Calculated properties

[PBEsol] wurtzite AlN with Zn on 16.7% of the cation sites and Si on 16.7% of the cation sites, (0001) film at +1% biaxial strain, one quasi-random Al32Zn8Si8N48 cell, uniform polarization reversal through the layered hexagonal structure (remark: not checked against measurements): switching barrier = 405.4 meV per formula unit, energy of the reversed state relative to the start, with the dopants left in place = 0.0 meV per formula unit, spontaneous polarization (half the charge switched along c) = 132.8 μC/cm²
[r²SCAN] α-quartz germanium oxide, Mg diffusing interstitially, path: the lowest for long-range travel along one line, charge +2 (remark: a rival form or path lies close; not checked against measurements): migration barrier at a hydrostatic volume change of -1.5% = 0.125 eV, migration barrier at a hydrostatic volume change of +1.5% = 0.103 eV, migration barrier at -2% biaxial strain in the (001) plane = 0.176 eV, migration barrier at +2% biaxial strain in the (001) plane = 0.030 eV, migration barrier at -1% strain under uniaxial stress along [100] in the most favourable orientation = 0.119 eV, migration barrier at +1% strain under uniaxial stress along [100] in the most favourable orientation = 0.100 eV
[RPBE//rev-vdW-DF2] the reaction SiHCl3* → SiHCl2* + Cl* on Co/Si-terminated CoSi(100) precovered with 20.5 Co per nm², 1.17 nm² cell (remark: further bonds break past the saddle): energy of the transition state relative to the gas-phase reactant = 0.89 eV
[RPBE//rev-vdW-DF2] conversion of adsorbed CH3CH2OH to adsorbed CH2CH2OH plus adsorbed hydrogen on Ru(0001) covered beforehand by 0.6 p-cymene per nm², 1.59 nm² cell, cymene: p-cymene (remark: the clean surface's cell may differ in width): energy of the transition state less that on the clean surface, both relative to the gas = 0.13 eV
[rev-vdW-DF2] transition state for diffusion of H into the N-terminated ε-TaN(10-11) surface, the most weakly bound atom of an adsorbed layer of 9.5 H atoms/nm² (8 per cell), with the others left on the surface, between its most stable site up to 2.15 Å deep and that 2.15 to 4.3 Å deep: height of H above the clean surface's top atoms = -2.36 Å, distance from H to the nearest N = 1.09 Å, distance from H to the nearest other H of the layer = 2.78 Å, Bader charge of H = 0.27 e
[HSE06] wurtzite aluminium nitride, Sc substitutional on Al paired with the N vacancy, charge -1, spin 1, about Cs symmetry, nucleus: Al with 4 N at 1.86 to 1.90 Å, 5.3 Å from the atom with the most spin, mean of 2 alike (remark: the isotropic part lacks core polarization): isotropic ²⁷Al hyperfine coupling a = 13.0 MHz, axial ²⁷Al hyperfine coupling b (A∥ = a + 2b) = 0.89 MHz
[transition-state theory on HSE06-D3(BJ)//r2SCAN+rVV10] bare GaP(110), reaction NH3(g) → NH2* + H* (dissociative adsorption; NH2 goes to the Ga atom and H to the P atom) at two bonded surface atoms (bare Ga and bare P), 1.25 nm² cell (remark: r2SCAN+rVV10 missed its lab check on barriers): log10 of the rate of crossing the barrier in s⁻¹ (from the gas at 1 Torr, per free site, 400 °C) = -1.6, log10 of the rate of crossing the barrier in s⁻¹ (from the gas at 1 Torr, per free site, 550 °C) = -0.8, log10 of the rate of crossing the barrier in s⁻¹ (from the gas at 1 Torr, per free site, 700 °C) = -0.2, log10 of the rate constant of crossing the barrier in s⁻¹ (from the adsorbed state, 400 °C) = -1.2, log10 of the rate constant of crossing the barrier in s⁻¹ (from the adsorbed state, 550 °C) = 1.4, log10 of the rate constant of crossing the barrier in s⁻¹ (from the adsorbed state, 700 °C) = 3.2
[RPBE//r2SCAN+rVV10] clean TiO2(110) (rutile), ligand transfer O* + Hacnac → O-H* + acnac* (acnac = 4-iminopent-2-en-2-olate), which hands acnac to a top Ti atom (originally bonded to 5 O), 1.15 nm² cell (remark: not checked against measurements; sensitive to the slab's thickness): activation barrier (from the adsorbed state) = 0.68 eV, transition-state energy (relative to the separated reactants) = 0.57 eV, reverse barrier = 0.26 eV
[r²SCAN] amorphous In2O3, O atom (bonded to 3 In at 2.06 to 2.14 Å) (the lower in coupling of 2 such), defect-free, quenched sample 6 (remark: such values missed their lab check; a learned potential made the glass): quadrupole coupling C_Q of ¹⁷O = 4.03 MHz, field-gradient asymmetry η = 0.45
[RPBE on r2SCAN geometries] TiSi (titanium monosilicide) in Pnma, vacancy-assisted Ni migration, on Ti's site, paired with a vacancy of Ti, axes b < c < a (remark: not checked against measurements; activation energies built on it missed their lab check): migration barrier (along [010]) = 2.99 eV, upper bound on the migration barrier (in all three dimensions) = 3.41 eV, top of the highest hop in which the guest moves (above the lowest guest-vacancy pair) = 0.80 eV
[ωB97M-V/SMD//B3LYP-D4] second intermediate that forms as the H2F3⁻ ion splits the Si–N bond of an aqueous Si(NHSiH3)(NH2)2-NHSiH3 cluster used to model Si3N4, 3 further explicit waters, etchant at 1 mol/L, associative path; at this point: adduct: Si-N Wiberg bond order (bond to the leaving group) = 0.79, intrinsic atomic orbital charge on the central Si = 1.77 e, intrinsic atomic orbital charge on the leaving N = -1.17 e, Si-F Wiberg bond order (new bond) = 0.46
[PBEsol on r2SCAN geometries] RuSi (ruthenium monosilicide) in Pm-3m, La substitutional on Ru, rich limits set by the pure elements or spontaneous vacancies, ignoring other compounds (remark: not checked against measurements): solution energy (Ru-rich, La from bulk La) = 5.29 eV, solution energy (Si-rich, La from bulk La) = 4.37 eV
[r2SCAN+rVV10] (-111) surface of monoclinic HfO2, hydroxylated with 2.3 terminal and 2.3 bridging OH plus 2.3 H2O per nm², reaction O-H* + BCl3 → O-BCl2* + HCl (first ligand exchange), 1.31 nm² cell: highest occupied level of the slab (before the step, relative to vacuum) = -6.56 eV, lowest unoccupied level of the slab (before the step, relative to vacuum) = -1.74 eV
[ωB97M-V//r2SCAN+rVV10] 6-coordinate surface site on α-AlF3(01-12), reaction Al* + 3 F* + 2 pyridine(g) → Al vacancy + AlF3(py)2(g) (py = pyridine) at a top Al atom (originally bonded to 6 F), 1.92 nm² cell (remark: not checked against measurements): overall reaction energy per atom removed = 2.75 eV
[HSE06 on r2SCAN geometries] amorphous In-Ga-Zn oxide (In:Ga:Zn = 1:3:2), O atom (bonded to 1 In and 2 Zn; 2.23 Å from the defect) at interstitial H (charge -1; as a hydroxyl; nearest metals Ga at 2.4 Å, Ga at 2.7 Å, Ga at 2.7 Å, Zn at 2.7 Å and Zn at 2.7 Å) (remark: such values missed their lab check; a learned potential made the glass; metals trap two of the electrons, and in HSE06 such forms are almost never as stable as charge +1; includes a lasting rearrangement of the glass): quadrupole coupling C_Q of ¹⁷O = -2.30 MHz
[PBEsol] Mn at the coincidence interface of Rh(111) with Ti(0001), one solute atom per 1.00 nm², matched at 16:13 surface cells, rotated by 13.9°, Ti strained by 1.6% and 1.6% (remark: the same calculation in r2SCAN missed its lab check; an idealized interface, with no sites tried inside the Ti; the conductor would break within itself first): Rice-Wang change in the work of separation per solute atom (negative if embrittling) (solute on the Rh fracture surface) = -0.05 eV